- MoRu<sub>4</sub>Al<sub>3</sub> in I4/mmm, no. 139: r2SCAN calculated band gap 0.00 eV
- Sr<sub>16</sub>Al<sub>24</sub>O<sub>48</sub>TeSe<sub>3</sub> in F-43m, no. 216: r2SCAN volume per atom 17.7 A^3/atom
- Nd<sub>2</sub>Co<sub>2</sub>Al in Immm, no. 71: r2SCAN enthalpy of formation -0.15 eV per atom
- Zn<sub>3</sub>Se<sub>2</sub>S in Cc, no. 9: r2SCAN+rVV10 incompressibility 72 GPa
- Ta3Zn3C in Fd-3m: r2SCAN modulus of rigidity 126 GPa, Young's modulus 309 GPa
- Pb<sub>15</sub>ZnTe<sub>16</sub> in Im-3m, no. 229: HSE06 theoretical density 7.95 g/cm^3, signed distance to the hull of all other phases (positive above) 37 meV/atom
- BiInTe<sub>2</sub> in R-3m, no. 166: r2SCAN+rVV10 theoretical density 7.28 g/cm^3, signed distance to the hull of all other phases (positive above) 43 meV/atom, E<sub>coh</sub> 2.82 eV per atom, electronic DOS g(E<sub>F</sub>) 0.02 per eV per atom
- Ga<sub>4</sub>Al<sub>2</sub>O<sub>9</sub> in P-3c1, no. 165: HSE06 calculated minimum direct energy gap 5.73 eV, calculated band gap including spin-orbit coupling 5.58 eV, theoretical density 5.72 g/cm^3, signed distance to the hull of all other phases (positive above) 27 meV/atom
- ScFeCo<sub>2</sub> in R-3m, no. 166, (10-14) face: r2SCAN WF 3.49 eV
- RhAuSn<sub>2</sub> in P-3m1, no. 164: r2SCAN theoretical density 10.80 g/cm^3, signed distance to the hull of all other phases (positive above) -21 meV/atom, E<sub>coh</sub> 4.18 eV per atom, electronic DOS g(E<sub>F</sub>) 0.40 per eV per atom
- ZnBe<sub>2</sub>Se<sub>3</sub> in Cc, no. 9, substitutional Sb on the Se site: the study of a defect in HSE06 (on r2SCAN's structures) donor ionisation energy E<sub>C</sub> − E<sub>D</sub> calculated with HSE06 2.82 eV, E<sub>A</sub> − E<sub>VBM</sub> of the defect (HSE06) 1.19 eV, deepest defect level from the nearest band edge (HSE06) 1.19 eV
- Gd4C2I5 in Immm: r2SCAN (remark: the magnetic order is undecided) magnetic moment per atom 0.00 μB per atom